Computed values

Formula; Symmetry; Case; Functional; Result
Ag2ZnSnS4 (silver zinc tin sulfide); No. 39; -; WC; energy relative to the ordered I-42m structure -2.938 meV atom⁻¹
Ag4HgAs2; No. 166; -; PBEsol; DOS within ~0.2 eV of EF 0.292 states/eV per atom
GaInNb6; No. 200; -1.2% uniaxial strain along [111]; PBEsol; uniaxial normal stress (compression negative) -1.178 GPa
Cr3Ti2Sc; No. 123; +1.2% biaxial strain in the (001) plane; PBEsol+DMFT; calculated VBM–CBM gap 0.00 eV
Ga7P2AsSb4; No. 160; -; HSE06; calculated VBM–CBM gap 0.00 eV
Al3In2AsP4; No. 160; +1.6% biaxial strain in the (0001) plane; PBEsol; "orientationally averaged effective hole mass (harmonic average) 0.247 m₀; elastic strain energy 5.564 meV atom⁻¹; mean in-plane stress σ∥ (positive = tensile) 2.393 GPa"
LuGaSn2; P4/nmm; -; r2SCAN; average volume per atom 22.8 Å3/atom
TiAl3 (titanium trialuminide); No. 225; -; r2SCAN; "DOS within ~0.2 eV of EF 0.990 states/eV per atom; ⟨vF⟩ 3.279 10⁵ m/s"